Within r²SCAN, hydrogen at an interstitial site paired with a substitutional carbon impurity at the oxygen site in monoclinic ZrO2 [P21/c] (charge state -1, at the O site coordinated by 4 Zr at 2.15–2.27 Å) (remark: such values missed their lab check) is found to have an initial-state O 1s binding-energy shift from the perfect crystal (one atom 3.4 Å from the defect's centre) of -0.18 eV and an initial-state O 1s binding-energy shift from the perfect crystal (one atom 4.7 Å from the defect's centre) of -0.25 eV. A substitutional palladium impurity at the hafnium site in baddeleyite-type HfO2 (net charge -2 e) was studied in r²SCAN (remark: such values missed their lab check), where its initial-state O 1s binding-energy shift from the perfect crystal (mean over 3 atoms 2.0 Å from the defect's centre) equals -0.23 eV, its initial-state O 1s binding-energy shift from the perfect crystal (one atom 2.1 Å from the defect's centre) equals 0.03 eV, its initial-state O 1s binding-energy shift from the perfect crystal (one atom 3.0 Å from the defect's centre, the lower in value of 2 sorts there) equals -1.07 eV, its initial-state O 1s binding-energy shift from the perfect crystal (one atom 3.0 Å from the defect's centre, the higher in value of 2 sorts there) equals -0.96 eV, its initial-state O 1s binding-energy shift from the perfect crystal (one atom 3.1 Å from the defect's centre, the lower in value of 2 sorts there) equals -1.15 eV and its initial-state O 1s binding-energy shift from the perfect crystal (one atom 3.1 Å from the defect's centre, the higher in value of 2 sorts there) equals -0.30 eV. Within r²SCAN, hydrogen at an interstitial site paired with a vacancy on the oxygen sublattice in α-quartz SiO2 [P3221] (net charge -1 e) (remark: such values missed their lab check) is found to have an initial-state O 1s binding-energy shift from the perfect crystal (one atom 3.2 Å from the defect's centre) of -1.07 eV, an initial-state O 1s binding-energy shift from the perfect crystal (one atom 3.3 Å from the defect's centre) of -1.15 eV and an initial-state O 1s binding-energy shift from the perfect crystal (one atom 3.5 Å from the defect's centre) of -0.85 eV. Within r²SCAN, hydrogen at an interstitial site paired with a substitutional carbon impurity at the oxygen site in alpha-Al2O3 (net charge +3 e) (remark: such values missed their lab check) is found to have an initial-state O 1s binding-energy shift from the perfect crystal (one atom 2.9 Å from the defect's centre) of 1.14 eV, an initial-state O 1s binding-energy shift from the perfect crystal (one atom 3.0 Å from the defect's centre) of 1.43 eV and an initial-state O 1s binding-energy shift from the perfect crystal (one atom 3.3 Å from the defect's centre) of 1.53 eV.